Computed values

We ran GGA-PBEsol on the band of the Si-H stretch of SiH bonded to three Si (2 modes per cell) at the reacting site after the step SbH3(g) → SbH2* + H* (at two bonded surface atoms (bare Si and bare Si)) on H-terminated Si(110) (apart from the reaction site) (A_cell = 1.3 nm²) (remark: the product may have lower forms) and found that its harmonic wavenumber (intensity-weighted mean) is 2066 cm-1.